Calculated properties

cubic Pb$_{6}$SiS$_{8}$ in F-43m, cubic / DFT-HSE06 / computed minimum direct band gap 2.837 eV / hole conductivity effective mass (directional harmonic mean) 1.490 m₀